DFT results

PBE0 predicts that cubic SrZrO3 has a computed least direct gap of 6.02 eV, a density of 5.32 g/cm³ and an energy above competing phases of 48 meV/atom. Experiment gives it a density of 5.48 g/cm³ (cubic perovskite, pycnometry).
r2SCANh gives CuGaTeS in Cc a formation energy of -0.54 eV per atom.
G0W0 with spin-orbit coupling predicts that ZrSi2O6 in C2/c has a computed band gap of 8.29 eV.
r2SCAN meta-GGA gives Cu2ZnSiSe2S2 in Pc an electronic permittivity by r2SCAN of 7.32.
r2SCAN+rVV10 predicts that Ba2P2Se6 in P21/c has a formation energy of -1.22 eV per atom.
r2SCAN meta-GGA gives Ag2CdSnSeS3 in Cm an electron-phonon coupling λ with 0.1 holes per atom in r2SCAN of 0.35, a logarithmic mean energy of the phonons that couple with 0.1 holes per atom in r2SCAN of 8.1 meV, a superconducting temperature by anisotropic theory with 0.1 holes per atom in r2SCAN of 0.2 K and a superconducting temperature with 0.1 holes per atom in r2SCAN of 0.1 K.
r2SCAN, from the Fermi surface gives Y4GeS3 in R-3m a mean plasma frequency of 3.55 eV.
r2SCAN meta-GGA predicts that LiAu3Cd in C2/c has a density of 13.73 g/cm³, an energy above competing phases of 12 meV/atom, a cohesive energy of 2.91 eV/atom and a states at Fermi level of 0.27 per eV per atom.